First-principles data

Ce-doped SnO2 (P42/mnm, 3.12% of Sn sites substituted, 8.6×10²⁰ cm⁻³), periodic array of neutral dopants, at the undoped r2SCAN lattice, no spin-orbit coupling / LAK on r²SCAN geometries (remark: not checked against measurements) / mean energy of the lowest Ce f level in the conduction band (above the valence band edge): 2.46 eV / bottom of the lowest Ce f level in the conduction band (above the valence band edge): 2.46 eV / top of the lowest Ce f level in the conduction band (above the valence band edge): 2.46 eV / filling of the lowest Ce f level in the conduction band: 0.0 % / share on Ce of the lowest Ce f level in the conduction band: 100 %